{"compound": "tetragonal CaLaBi₆", "space_group": "P4/mmm", "system": "As substituting for Bi (next to 8 Bi and 4 Ca), 1 in 24", "method": "HSE06", "remark": "doubtful: it includes the strain energy of another functional's geometry", "substitution energy [eV]": 0.10}
{"compound": "monoclinic SnGeSb₄Te₈", "space_group": "Pm", "system": "neutral Te-on-Sb antisite (site 2 of 4), 28-atom cell, from the pure elements", "method": "HSE06+D3(BJ)", "remark": "doubtful: it includes the strain energy of another functional's geometry", "formation energy [eV]": 1.02}